First-principles data

Ga<sub>3</sub>ZnHf<sub>2</sub> in Cmmm, no. 65
functional: r²SCAN
average interband ε₂ between 800 and 2500 nm: 22

NiSc<sub>2</sub>As in Amm2, no. 38
functional: r²SCAN
average interband ε₂ between 800 and 2500 nm: 20

Zn<sub>2</sub>Au<sub>4</sub>Ni in I4/mmm, no. 139
functional: r²SCAN
average interband ε₂ between 800 and 2500 nm: 67

AlAg<sub>3</sub> in I4/mmm, no. 139
functional: r²SCAN
average interband ε₂ between 800 and 2500 nm: 9.1

Ir<sub>4</sub>MgBa<sub>2</sub>Si<sub>4</sub> in Cmcm, no. 63
functional: r²SCAN
average interband ε₂ between 800 and 2500 nm: 20

Sc2Zn3Ga3 in Pmmm
functional: r²SCAN
average interband ε₂ between 800 and 2500 nm: 26

Ni3Ti-type Pd<sub>3</sub>Ti
functional: r²SCAN
average interband ε₂ between 800 and 2500 nm: 30

Al<sub>2</sub>Ru<sub>2</sub>SrB in P4/mmm, no. 123
functional: r²SCAN
average interband ε₂ between 800 and 2500 nm: 18

VZr in P4/nmm, no. 129
functional: r²SCAN
average interband ε₂ between 800 and 2500 nm: 40

NdNiSn in Pnma
functional: r²SCAN
average interband ε₂ between 800 and 2500 nm: 22

Ir<sub>2</sub>NiV in P4/mmm, no. 123
functional: r²SCAN
average interband ε₂ between 800 and 2500 nm: 59

SnPd<sub>5</sub>Zr in P4/mmm, no. 123
functional: r²SCAN
average interband ε₂ between 800 and 2500 nm: 25

Au<sub>2</sub>PtPd<sub>5</sub> in Pbam, no. 55
functional: r²SCAN
average interband ε₂ between 800 and 2500 nm: 41

VTaGe in Pnma, no. 62
functional: r²SCAN
average interband ε₂ between 800 and 2500 nm: 42

Pd<sub>2</sub>CaSi in Pnma, no. 62
functional: r²SCAN
average interband ε₂ between 800 and 2500 nm: 27

Ga<sub>2</sub>AgY<sub>5</sub> in I4/mcm, no. 140
functional: r²SCAN
average interband ε₂ between 800 and 2500 nm: 40

MoNb<sub>2</sub>B<sub>2</sub> in P4/mbm, no. 127
functional: r²SCAN
average interband ε₂ between 800 and 2500 nm: 45

DyMn₂Si₂ in I4/mmm
functional: r²SCAN
average interband ε₂ between 800 and 2500 nm: 27

Au<sub>4</sub>Pd<sub>3</sub>Y<sub>2</sub> in C2/m, no. 12
functional: r²SCAN
average interband ε₂ between 800 and 2500 nm: 30

SrIrGa3Al in Pmma
functional: r²SCAN
average interband ε₂ between 800 and 2500 nm: 16

ZrSc<sub>3</sub>Si<sub>8</sub> in Pmm2, no. 25
functional: r²SCAN
average interband ε₂ between 800 and 2500 nm: 29

RuMn<sub>2</sub>Ti<sub>3</sub> in P4/mmm, no. 123
functional: r²SCAN
average interband ε₂ between 800 and 2500 nm: 37

Sc4Pd15Sn in P4/mmm
functional: r²SCAN
average interband ε₂ between 800 and 2500 nm: 22

Rh<sub>2</sub>Ti in Cmmm, no. 65
functional: r²SCAN
average interband ε₂ between 800 and 2500 nm: 39

Pd<sub>9</sub>La<sub>2</sub>Ca in P4/mmm, no. 123
functional: r²SCAN
average interband ε₂ between 800 and 2500 nm: 3.9

CoCaSi<sub>2</sub> in P2<sub>1</sub>/m, no. 11
functional: r²SCAN
average interband ε₂ between 800 and 2500 nm: 22

CoRhPt6 in P4/mmm
functional: r²SCAN
average interband ε₂ between 800 and 2500 nm: 60

Al<sub>2</sub>Hf in I4<sub>1</sub>/amd, no. 141
functional: r²SCAN
average interband ε₂ between 800 and 2500 nm: 38

neptunium diarsenide in P4/nmm, no. 129
functional: r²SCAN
average interband ε₂ between 800 and 2500 nm: 29

Ir<sub>3</sub>Rh<sub>3</sub>V<sub>2</sub> in P-6m2, no. 187
functional: r²SCAN
average interband ε₂ between 800 and 2500 nm: 48

AlAg<sub>2</sub>BaS<sub>4</sub> in I222, no. 23
functional: r²SCAN
average interband ε₂ between 800 and 2500 nm: 5.7

Pt<sub>5</sub>Ni in P-62m, no. 189
functional: r²SCAN
average interband ε₂ between 800 and 2500 nm: 60